Computed values

Ni2NF [R3m, #160] by PBEsol => volume per atom 11 Å^3/atom
Sn2SiGeO8 [Imm2, #44] by r2SCAN => formation energy -2.0 eV/atom
Al4NPAs2 [R3m, #160] by PBE => formation energy -0.5 eV/atom
PtFe2 [C2/m, #12] by LDA => D(E) averaged from about 0.2 eV below to about 0.2 eV above EF 0.962 states/eV per atom, spin polarization ratio near the Fermi energy -43.72 %, maximum atom-resolved spin moment 2.687 μB
Pb4C3Ge [P-4m2, #115], (001) in-plane biaxial strain of +1% by r2SCAN => volume per atom 22 Å^3/atom
NiAu2InSn [P3m1, #156] by PBE => lattice parameter a 4.496 Å, unit cell dimension c 5.891 Å, D_calc 11.05 g/cm³, average nearest-neighbor distance 2.748 Å, shortest Au–X distance (X in the first shell) 2.738 Å, distance from gold to the furthest atom in its first coordination sphere 3.295 Å
KTiAsCl2 [P-6m2, #187] by r2SCANh => calculated band-gap energy 0.4 eV
TaMoS2Te2 [P3m1, #156] by rev-vdW-DF2 => D(E) averaged from about 0.2 eV below to about 0.2 eV above EF 0.589 states/eV per atom